| crystal | case | theory | remark | result |
|---|---|---|---|---|
| insertion channel of the gas-phase SiF2 + MoO2Cl2 reaction leading to MoO2(SiClF2)Cl | - | ωB97X-D3(BJ) | a species has a lower, rearranged form | molybdenum–chlorine distance across the broken bond in the product 3.72 Å; MBO of the broken Mo–Cl bond in the product 0.05; product Mo-Si bond length (bond formed by the reaction) 2.54 Å; Mayer bond order between the newly bonded Mo and Si atoms in the product 0.90; product Si-Cl bond length (bond formed by the reaction) 2.03 Å; Mayer bond order between the newly bonded Si and Cl atoms in the product 1.22 |
| gaseous Ni(CO)3(thf) | name: tricarbonyl(tetrahydrofuran)nickel | ωB97X-D3(BJ) | - | charge on the Ni atom from Hirshfeld population analysis (HPA) -0.07 e; stockholder (Hirshfeld) charge on each carbon monoxide ligand -0.03 e; Hirshfeld charge on the tetrahydrofuran ligand 0.18 e |